TiN [#225], randomly distributed substitutional S on N sites, 12.0 defects per 100 lattice sites, i.e. 24% of the N sublattice by DFT (PBEsol) → typical nearest-neighbour S–S separation 2.95 Å, typical dNN(S→N) 3.04 Å, typical dNN(S→Ti) 2.30 Å, typical nearest-neighbour N–N separation 3.00 Å, typical dNN(N→Ti) 2.02 Å, typical nearest-neighbour Ti–Ti separation 2.80 Å